Simulation summary

[HISS] oxygen vacancy (V_O) close to the interface between amorphous La2O3 and amorphous HfO2, layer: amorphous HfO2, distance from interface 2: 4.1 Å, bonded atoms: 3 Hf (remark: one site in one model; a metastable level in HSE06; the glass itself may hold the carrier; the same calculation in HSE06 missed its lab check): thermodynamic transition level ε(0/-1) relative to the valence band maximum of amorphous La2O3 = 4.83 eV, thermodynamic transition level ε(-1/-2) relative to the valence band maximum of amorphous La2O3 = 4.77 eV
[DFT-HSE06] near-interface O vacancy with 2 N substituted for 2 O beside it, for amorphous La2O3 on amorphous SiO2, a-La2O3 side of interface 1, d = 0.5 Å (remark: one site in one model; this method missed its lab check): thermodynamic transition level ε(0/-1) relative to the valence band maximum of amorphous La2O3 = 3.57 eV, thermodynamic transition level ε(-1/-2) relative to the valence band maximum of amorphous La2O3 = 3.70 eV